alpha-Al<sub>11</sub>La<sub>3</sub> by r2SCAN, at 300 K with vibrations => volume at 300 K with vibrations by r2SCAN 21.30 Å³ per atom
KGdCuO3 (space group Immm) by r2SCAN+U => density 5.80 g/cm³, energy above competing phases 125 meV/atom